Within r2SCAN, Lu₂Cu₂STe₃ (C2) is found to have a formation energy of -1.04 eV/atom.

dolomite-type BaB₂SnO₆ (biaxially strained by -1.5% in the (0001) plane) was studied in r2SCAN (remark: without LO-TO splitting), where its highest zone-center phonon equals 1256 cm-1.

Within PBEsol, Ir₃AlTa (Cmcm) is found to have a lowest optical phonon at the zone centre (negative if imaginary) of 54.79 cm⁻¹.

PdPtFeTa (I-4m2) was studied in MS1, where its density of states within about 0.2 eV of the Fermi level equals 0.460 states/eV per atom, its mean Fermi velocity equals 4.082 10⁵ m/s, its spin polarisation near the Fermi level equals -32.01 % and its largest spin moment on one atom equals 2.222 μB.